DFT results

compound  case  method  remark  surface energy (mean of both faces) [J/m2]  energy relative to the bulk monoclinic (P21/c) phase [meV per cation]  magnitude of the difference between its faces' vacuum levels [eV]
isolated slab with 5 metal-atom layers built from bulk P42/nmc Hf0.5Zr0.5O2 in the (001) orientation  hkl relative to a 3.6 Å × 3.6 Å × 5.2 Å cell, alternating Hf and Zr cation planes, unpassivated  r2SCAN on r2SCAN+rVV10 geometries  not checked against measurements; it may have no barrier to the lower form; only metastable  1.42  567.9  0.01